crystal & space group & theory & remark & result \\
\hline
CsLiZrF₆ & P312, no. 149 & PBEsol & - & C13 14.32 GPa; C33 34.18 GPa; C44 10.31 GPa; Poisson's ratio (Hill) 0.312; longitudinal sound speed in the polycrystalline material 3.266 km s⁻¹; transverse wave speed cT in a polycrystalline solid 1.707 km s⁻¹ \\
Ba₃Mg₃Sb₂AsH₃ & R3, no. 146 & HISS & - & C13 19.33 GPa; C33 42.45 GPa; C44 30.14 GPa; Poisson's ratio (Hill) 0.216; longitudinal sound speed in the polycrystalline material 4.020 km s⁻¹; transverse wave speed cT in a polycrystalline solid 2.420 km s⁻¹ \\
AuRhTe₂ & R3̄m, no. 166 & PBEsol & - & C13 67.89 GPa; C33 236.3 GPa; C44 8.09 GPa; isotropically averaged Drude plasma energy 1.834 eV; in-plane Drude plasma frequency 1.701 eV; Drude plasma energy ħω_p along the c axis 2.074 eV \\
La₂O₂Te & P3̄m1, no. 164 & r2SCAN & - & C13 58.74 GPa; C33 161.1 GPa; C44 56.09 GPa; Poisson's ratio (Hill) 0.272; longitudinal sound speed in the polycrystalline material 4.781 km s⁻¹; transverse wave speed cT in a polycrystalline solid 2.675 km s⁻¹ \\
VPd6In & P4/mmm & PBEsol & - & C13 153.4 GPa; C33 266.6 GPa; C44 98.36 GPa; maximum local spin moment 0.188 μB; Poisson's ratio (Hill) 0.316; longitudinal sound speed in the polycrystalline material 5.176 km s⁻¹ \\
RbAgTe & P6₃/mmc, no. 194 & GAM & - & C13 7.63 GPa; C33 22.32 GPa; C44 7.87 GPa; Poisson's ratio (Hill) 0.254; longitudinal sound speed in the polycrystalline material 2.675 km s⁻¹; transverse wave speed cT in a polycrystalline solid 1.536 km s⁻¹ \\
CsKRb2Te2 & P-3m1 & PBEsol & - & C13 5.52 GPa; C33 17.04 GPa; C44 8.13 GPa; Poisson's ratio (Hill) 0.310; longitudinal sound speed in the polycrystalline material 2.336 km s⁻¹; transverse wave speed cT in a polycrystalline solid 1.226 km s⁻¹ \\
YCd2BiO6 & R3 & PBEsol & - & C13 99.86 GPa; C33 168.0 GPa; C44 59.16 GPa; Poisson's ratio (Hill) 0.327; longitudinal sound speed in the polycrystalline material 5.360 km s⁻¹; transverse wave speed cT in a polycrystalline solid 2.719 km s⁻¹ \\
InBiS₂ & R3m, no. 160 & r2SCAN & - & C13 13.36 GPa; C33 23.20 GPa; C44 8.38 GPa; Poisson's ratio (Hill) 0.279; longitudinal sound speed in the polycrystalline material 2.634 km s⁻¹; transverse wave speed cT in a polycrystalline solid 1.457 km s⁻¹ \\
KAlF2Cl2 & P4/mmm & PBEsol & - & C13 26.47 GPa; C33 88.70 GPa; C44 26.59 GPa; Poisson's ratio (Hill) 0.243; longitudinal sound speed in the polycrystalline material 6.187 km s⁻¹; transverse wave speed cT in a polycrystalline solid 3.606 km s⁻¹ \\
RuRhPt₂ & P4/mmm, no. 123 & r2SCAN & - & C13 229.2 GPa; C33 419.1 GPa; C44 168.6 GPa; Poisson's ratio (Hill) 0.301; longitudinal sound speed in the polycrystalline material 5.254 km s⁻¹; transverse wave speed cT in a polycrystalline solid 2.802 km s⁻¹ \\
LiBeAs & P63mc & PBEsol & - & C13 25.18 GPa; C33 147.5 GPa; C44 64.97 GPa; Poisson's ratio (Hill) 0.166; longitudinal sound speed in the polycrystalline material 6.453 km s⁻¹; transverse wave speed cT in a polycrystalline solid 4.084 km s⁻¹ \\
V₂In & I4/mmm, no. 139 & HSE06 & - & C13 91.85 GPa; C33 214.3 GPa; C44 114.9 GPa; Poisson's ratio (Hill) 0.234; longitudinal sound speed in the polycrystalline material 6.027 km s⁻¹; transverse wave speed cT in a polycrystalline solid 3.550 km s⁻¹ \\
HfTiMnCo & P4mm, no. 99 & PBEsol & - & C13 111.2 GPa; C33 342.4 GPa; C44 54.25 GPa; Poisson's ratio (Hill) 0.327; longitudinal sound speed in the polycrystalline material 5.292 km s⁻¹; transverse wave speed cT in a polycrystalline solid 2.683 km s⁻¹ \\
CsLiTe & P4/nmm & LDA & - & C13 14.53 GPa; C33 33.37 GPa; C44 5.69 GPa; Poisson's ratio (Hill) 0.293; longitudinal sound speed in the polycrystalline material 2.703 km s⁻¹; transverse wave speed cT in a polycrystalline solid 1.462 km s⁻¹ \\
D022 TaPt₃ & I4/mmm, no. 139 & HSE06 & - & C13 231.4 GPa; C33 422.1 GPa; C44 156.9 GPa; Poisson's ratio (Hill) 0.313; longitudinal sound speed in the polycrystalline material 4.733 km s⁻¹; transverse wave speed cT in a polycrystalline solid 2.470 km s⁻¹ \\
MgCd₄Se₅ & I4̄m2, no. 119 & r2SCAN & - & C13 45.73 GPa; C33 62.45 GPa; C44 23.28 GPa; Poisson's ratio (Hill) 0.361; longitudinal sound speed in the polycrystalline material 3.780 km s⁻¹; transverse wave speed cT in a polycrystalline solid 1.761 km s⁻¹ \\
La₂IrAg & P4/mmm, no. 123 & PBEsol & - & C13 72.31 GPa; C33 119.9 GPa; C44 22.68 GPa; Poisson's ratio (Hill) 0.374; longitudinal sound speed in the polycrystalline material 3.400 km s⁻¹; transverse wave speed cT in a polycrystalline solid 1.527 km s⁻¹ \\
SnGe₃Si₂N₈ & R3̄m, no. 166 & PBEsol & - & C13 99.13 GPa; C33 529.2 GPa; C44 162.3 GPa; Poisson's ratio (Hill) 0.209; calculated Vickers hardness (empirical relation) 26.66 GPa; longitudinal sound speed in the polycrystalline material 8.917 km s⁻¹ \\
YScAsTe & R3m & PBEsol & - & C13 51.16 GPa; C33 144.4 GPa; C44 63.31 GPa; isotropically averaged Drude plasma energy 2.966 eV; in-plane Drude plasma frequency 3.475 eV; Drude plasma energy ħω_p along the c axis 1.498 eV \\
Cd₄SbAsBr₂ & I4̄, no. 82 & PBEsol & - & C13 28.19 GPa; C33 47.10 GPa; C44 12.01 GPa; Poisson's ratio (Hill) 0.380 \\
Mn₂FeGa & P4/mmm, no. 123 & HSE06 & doubtful: it relaxed to a cell whose proportions differ from the given one's by over 8% & C13 66.20 GPa; C33 139.6 GPa; C44 83.34 GPa; maximum local spin moment 4.162 μB; Poisson's ratio (Hill) 0.212; longitudinal sound speed in the polycrystalline material 5.137 km s⁻¹ \\
PdPt₅Fe₂ & I4/mmm, no. 139 & PBEsol & not the ground state & C13 199.3 GPa; C33 324.9 GPa; C44 112.0 GPa; maximum local spin moment 3.264 μB; Poisson's ratio (Hill) 0.336; longitudinal sound speed in the polycrystalline material 4.600 km s⁻¹ \\
Sr₂Sc & R3̄m, no. 166 & HISS & - & C13 10.48 GPa; C33 30.94 GPa; C44 6.99 GPa; Poisson's ratio (Hill) 0.327; longitudinal sound speed in the polycrystalline material 3.049 km s⁻¹; transverse wave speed cT in a polycrystalline solid 1.547 km s⁻¹ \\